Computed values

polar orthorhombic (Pca21) HfO$_{2}$ with Y on 6.25% of the cation sites and V on 6.25% of the cation sites (stress-free, one quasi-random Hf28Y2V2O64 cell, single domain, axis 1 the long one and 3 along the polarization as counted from fluorite) was studied in LDA (remark: not checked against measurements; functionals disagree widely), where its e33 equals -2.19 C/m². polar orthorhombic (Pca21) HfO2 with Se on 3.12% of the anion sites (stress-free, Hf32O62Se2 cell, single domain, axis 1 the long one and 3 along the polarization as counted from fluorite) was studied in HSE (remark: not checked against measurements), where its e33 equals -1.40 C/m², its e31 equals -1.63 C/m², its e32 equals -1.74 C/m², its e15 equals -0.29 C/m² and its e24 equals 0.55 C/m². Within GGA-PBEsol, polar orthorhombic (Pca21) ZrO$_{2}$ with Ge on 3.12% of the cation sites and Ce on 3.12% of the cation sites (stress-free, one quasi-random Zr30GeCeO64 cell, single domain, axis 1 the long one and 3 along the polarization as counted from fluorite) (remark: not checked against measurements) is found to have an e33 of -1.67 C/m², an e31 of -1.68 C/m², an e32 of -1.85 C/m², an e15 of -0.25 C/m² and an e24 of 0.85 C/m². Within r²SCAN, polar orthorhombic (Pca21) ZrO$_{2}$ with Al on 3.12% of the cation sites and V on 3.12% of the cation sites (stress-free, one quasi-random Zr30AlVO64 cell, single domain, axis 1 the long one and 3 along the polarization as counted from fluorite) (remark: not checked against measurements) is found to have an e33 of -1.74 C/m², an e31 of -2.64 C/m², an e32 of -2.07 C/m², an e15 of -0.54 C/m² and an e24 of 0.96 C/m². the polar Pca2₁ phase of ZrO$_{2}$ with 12.5 cat.% Pr and compensating vacancies on 3.12% of O sites (stress-free, one quasi-random Zr28Pr4O62 cell, single domain, axis 1 the long one and 3 along the polarization as counted from fluorite) was studied in r²SCAN (remark: not checked against measurements; the polar phase is strongly distorted), where its e33 equals -0.18 C/m², its e31 equals -0.35 C/m², its e32 equals -0.67 C/m², its e15 equals 0.13 C/m² and its e24 equals 0.80 C/m². AlN (wurtzite), Ca content 25% and Sn content 25% of cation sites (stress-free, one quasi-random Al24Ca12Sn12N48 cell, single domain) was studied in r²SCAN+rVV10 (remark: not checked against measurements), where its e33 equals 1.62 C/m², its e31 equals -0.63 C/m², its e15 equals -0.39 C/m² and its piezoelectric stress constant e$_{31}$,f of a clamped thin film equals -1.38 C/m². Pca2_1 Hf$_{0.5}$Zr$_{0.5}$O$_{2}$:(Gd,Si) with 6.25% Gd and 3.12% Si on the cation sublattice and 1.56% charge-compensating V_O on the O sublattice (stress-free, one quasi-random Zr15Hf14Gd2SiO63 cell, single domain, axis 1 the long one and 3 along the polarization as counted from fluorite) was studied in r²SCAN+rVV10 (remark: not checked against measurements), where its e33 equals -0.76 C/m², its e31 equals -0.81 C/m², its e32 equals -1.07 C/m², its e15 equals 0.07 C/m² and its e24 equals 0.81 C/m². GaN (wurtzite), Zn content 25% and Sn content 25% of cation sites (stress-free, one quasi-random Ga24Zn12Sn12N48 cell, single domain) was studied in HSE (remark: not checked against measurements), where its e33 equals 0.96 C/m², its e31 equals -0.45 C/m², its e15 equals -0.32 C/m² and its piezoelectric stress constant e$_{31}$,f of a clamped thin film equals -0.72 C/m².